First-principles data

| compound | symmetry | system | theory | result |
|---|---|---|---|---|
| SnSi4C5 | P3m1 | +2.25% shear strain between [1-100] and [11-20] | HSE06@PBE | calculated E_g 1.55 eV |
| ordered Sn0.375Si0.625 | C2/c | - | PW91 | direction-averaged hole mass m_h (harmonic mean) 0.158 m₀ |
| ordered Ba0.5Sr0.5NbO3 | Fm-3m | +1.5% (001) biaxial strain | LDA | ρ 6.363 g cm⁻³; average nearest-neighbor distance ⟨d_NN⟩ 2.181 Å; shortest Nb–neighbor distance in the first coordination shell 1.991 Å; longest Nb bond length in the first coordination shell 2.037 Å; strain along the (001) plane normal -0.782 % |
| CoRh | P-6m2 | - | rSCAN | magnetic moment per atom 1.36 μB/atom |
| B2 AuCd | Pm-3m | - | r2SCAN | K_0 107 GPa |
| As2Be2Mg | P-3m1 | - | MACE-MPA-0 (machine-learned potential) | elastic tensor component C44 23.32 GPa; ν (Hill average) 0.296; v_L (polycrystal) 5.804 km s⁻¹; transverse elastic wave velocity in the polycrystal 3.125 km s⁻¹; elastic-constant Debye temperature T_D 410.0 K |
| As2CrMnNi2 | P-62m | - | PBEsol | a 6.096 Å; cell length c 7.136 Å; ρ 8.116 g cm⁻³; average nearest-neighbor distance ⟨d_NN⟩ 2.373 Å; shortest Mn–neighbor distance in the first coordination shell 2.486 Å; longest Mn bond length in the first coordination shell 2.801 Å |
| HSeY | P-6m2 | ε_[11-20] = -1.2%, uniaxial | LDA | lowest Γ-point phonon frequency excluding acoustic modes (imaginary reported as negative) 196.7 cm⁻¹ |